First-principles data

Task: estimate the HISS result for C8H16N2O8S2 (space group P-1, triclinic) (ε_[001] = -0.5%, uniaxial) (remark: doubtful).
Answer: hole mass (harmonic mean over directions) 8.174 m_e

Task: estimate the HSE06+D3 result for C9H7N3OSe (space group P-1, triclinic) (remark: doubtful).
Answer: hole mass (harmonic mean over directions) 4.622 m_e

Task: estimate the r²SCAN+D3(BJ) result for Ag4SeF2 (space group I4/mmm, tetragonal).
Answer: hole mass (harmonic mean over directions) 0.832 m_e

Task: estimate the SCC-DFTB+LJ (tight binding) result for C24H16S2 (space group P2_1/c, monoclinic) (under 2 GPa) (remark: doubtful).
Answer: hole mass (harmonic mean over directions) 5.595 m_e

Task: estimate the rVV10 result for C16H4Cl4N4 (space group P-1, triclinic) (under 2 GPa) (remark: doubtful).
Answer: hole mass (harmonic mean over directions) 1.473 m_e

Task: estimate the DFT-PBEsol result for Cu2KRb3Sb2 (space group Pm, monoclinic) (remark: doubtful).
Answer: hole mass (harmonic mean over directions) 1.878 m_e

Q: What does r²SCAN+D3(BJ) give for C8O4S2 (space group Pnnm, orthorhombic) (with the lattice vectors of C8O4Se2)?
A: The hole mass (harmonic mean over directions) is 1.593 m_e.

Q: What does DFT-PBEsol give for Al4InN5 (space group Imm2, orthorhombic) (remark: doubtful)?
A: The hole mass (harmonic mean over directions) is 1.084 m_e.